Computed values

Within ωB97M-V//ωB97X-D3(BJ), the gas-phase dissociation CaI → Ca + I (remark: not checked against measurements) is found to have a bond dissociation energy (BDE) at 0 K of 2.59 eV.

the aqueous conversion of [B(O2)(OH)3]²⁻ (tetrahedral, singlet, ligand bound by 1 O) to [BO(O2)(OH)]²⁻ (trigonal planar, singlet, ligand bound by 1 O) (balanced by liquid water; ligand, in any protonation state: peroxide) was studied in LC-ωPBE-D3(BJ)/SMD//B3LYP-D4 with no outer waters (remark: not checked against measurements), where its standard Gibbs free energy change at 25 °C equals -0.4 kJ/mol.